Computed values

BeRbCl3 in Cmc21
functional: HISS
calculated band gap Eg: 7.38 eV

AlAuMoTi in Pmmm
functional: SevenNet-0 (machine-learned potential)
lowest Γ-point phonon frequency excluding acoustic modes (imaginary reported as negative): 73.20 1/cm

HgBaKSb in F-43m
functional: DFT-r2SCAN
a-axis length: 8.319 Å
volumetric mass density: 5.755 g/cm^3
average nearest-neighbour interatomic distance: 3.602 Å

Ag2BaSi2 in I4/mmm
functional: DFT-HSE06
lowest Γ-point phonon frequency excluding acoustic modes (imaginary reported as negative): 72.56 1/cm

purple plague (AuAl2) in Fm-3m
functional: MN12-SX
calculated band gap Eg: 0.00 eV
measured: band gap 0 eV (a metal, no gap)

HfSiC2 in P63mc
functional: DFT-r2SCAN
calculated band gap Eg: 1.41 eV

GeMo2SiSb2 in P-4m2
functional: PBEsol+DMFT
largest lasting magnetic moment of any d shell in the paramagnetic regime: 0.284 μB
maximum equal-time d-shell moment: 1.763 μB
quasiparticle mass enhancement: 1.197

Al2GaInP4 in Amm2
functional: PET-MAD-S 1.6 (machine-learned potential)
orientation-averaged phonon thermal conductivity at 300 K: 29.23 W/m-K
mean κ_lat of the monoisotopic crystal at T = 300 K: 29.57 W/m-K

Al8Ag2RhTi in P422, using the TiRhCu2Al8 cell parameters
functional: r2SCAN+D3(BJ)-ATM
density of states N(E) averaged over approximately EF ± 0.4 eV: 0.423 states/eV per atom

Zn2Cd3Se3STe in Cm
functional: SevenNet-l3i5 (machine-learned potential)
formation energy per atom: -0.61 eV atom⁻¹

CoHfP in P-62m
functional: DFT-PBEsol
remark: without LO-TO splitting
maximum zone-center phonon frequency (no LO-TO splitting): 420 1/cm

B8 MgTe, under biaxial strain of +3% in the (11-20) plane
functional: AM05
lowest Γ-point phonon frequency excluding acoustic modes (imaginary reported as negative): 84.21 1/cm
mean high-frequency relative permittivity: 9.090
zero-frequency electronic refractive index (directional average): 3.015

Zn2CdSe3 in P3m1, 3 GPa
functional: DFT-HSE06
volume per atom: 23.9 Å^3/atom

SnMgPAs in I212121
functional: PET-MAD-S 1.6 (machine-learned potential)
formation energy per atom: -0.40 eV atom⁻¹

Y2TlCsSe4 in P-6m2
functional: DFT-PBEsol
bulk elastic modulus: 41 GPa

CdAg2GeCl6 in R3, using the Ag2PbGeCl6 cell parameters
functional: DFT (LDA)
calculated band gap Eg: 2.19 eV